Q: What does OFR2 give for Zr2Mg3 (space group R-3m)?
A: The near-Fermi-level density of states (DOS, window half-width ≈ 0.2 eV) is 0.746 states/eV per atom.

Task: estimate the r²SCAN result for RuNb2Ta (space group F-43m) (in the unit cell of TaV2Ru).
Answer: near-Fermi-level density of states (DOS, window half-width ≈ 0.2 eV) 0.495 states/eV per atom, average electron speed at the Fermi level 5.843 10⁵ m/s, Drude plasma energy ħω_p averaged over directions 6.528 eV and directionally averaged resistivity–mean free path product 8.669 10⁻¹⁶ Ω m²

Task: estimate the vdW-DF-C09 result for AgNiHf (space group I4mm).
Answer: near-Fermi-level density of states (DOS, window half-width ≈ 0.2 eV) 0.371 states/eV per atom and average electron speed at the Fermi level 5.056 10⁵ m/s

Q: What does GGA-PBEsol give for CrBaF6 (space group R-3m) (at 8 GPa)?
A: The near-Fermi-level density of states (DOS, window half-width ≈ 0.2 eV) is 0.875 states/eV per atom, the spin polarization near the Fermi level is 100 % and the max. atomic spin moment m_s is 1.676 μB.

Q: What does DFT-LDA give for Zr4CN3 (space group Amm2)?
A: The near-Fermi-level density of states (DOS, window half-width ≈ 0.2 eV) is 0.631 states/eV per atom.

Task: estimate the DFT-LDA result for AlNbZrC (space group P-3m1).
Answer: near-Fermi-level density of states (DOS, window half-width ≈ 0.2 eV) 0.331 states/eV per atom

Q: What does DFT-LDA give for Ga3SbN3As (space group P3m1)?
A: The near-Fermi-level density of states (DOS, window half-width ≈ 0.2 eV) is 0.114 states/eV per atom.

Q: What does r²SCAN give for PdFe3B2 (space group Fmm2)?
A: The near-Fermi-level density of states (DOS, window half-width ≈ 0.2 eV) is 0.380 states/eV per atom, the spin polarization near the Fermi level is -48.30 % and the max. atomic spin moment m_s is 2.754 μB.

Task: estimate the HSE result for V2TiTaN4 (space group Pmm2).
Answer: near-Fermi-level density of states (DOS, window half-width ≈ 0.2 eV) 0.389 states/eV per atom

Task: estimate the r²SCAN result for GaZnCoAg (space group F-43m) (in the unit cell of IrCoZnGa).
Answer: near-Fermi-level density of states (DOS, window half-width ≈ 0.2 eV) 0.227 states/eV per atom, average electron speed at the Fermi level 9.136 10⁵ m/s, spin polarization near the Fermi level 1.06 % and max. atomic spin moment m_s 1.422 μB

Task: estimate the GGA-PBEsol result for VRuO4 (space group Cmmm) (on the lattice of TaRuO4).
Answer: near-Fermi-level density of states (DOS, window half-width ≈ 0.2 eV) 0.977 states/eV per atom, spin polarization near the Fermi level 46.22 % and max. atomic spin moment m_s 0.574 μB

Q: What does TM give for La2AsSb (space group P4/mmm)?
A: The near-Fermi-level density of states (DOS, window half-width ≈ 0.2 eV) is 0.106 states/eV per atom.

Task: estimate the GGA-PBEsol result for NbW (space group Pmm2).
Answer: near-Fermi-level density of states (DOS, window half-width ≈ 0.2 eV) 0.920 states/eV per atom

Q: What does GGA-PBEsol give for CaIr2SiGe (space group I4mm) (+2% biaxial strain in the (100) plane, other dimensions held)?
A: The near-Fermi-level density of states (DOS, window half-width ≈ 0.2 eV) is 0.280 states/eV per atom, the ΔE vs. the undeformed cell is 12.93 meV per atom and the mean in-plane stress σ_∥ (positive = tensile) is 5.734 GPa.

Task: estimate the MS-PBEl result for Al5CuAg4 (space group P4/mmm).
Answer: near-Fermi-level density of states (DOS, window half-width ≈ 0.2 eV) 0.369 states/eV per atom

Q: What does LAK give for Cu6Si2N (space group Fm-3m) (remark: doubtful)?
A: The near-Fermi-level density of states (DOS, window half-width ≈ 0.2 eV) is 0.404 states/eV per atom.